ferroelectric LiTaO3 (space group R3c), +1.2% biaxial strain in the (0001) plane by SevenNet-l3i5+D3(BJ) (machine-learned potential) (remark: without LO-TO splitting) => highest zone-center phonon frequency 902 cm-1
SnSiGe2 (space group P-4m2), +1.2% uniaxial strain along [001] by PET-MAD-S 1.6 (machine-learned potential) (remark: without LO-TO splitting) => highest zone-center phonon frequency 376 cm-1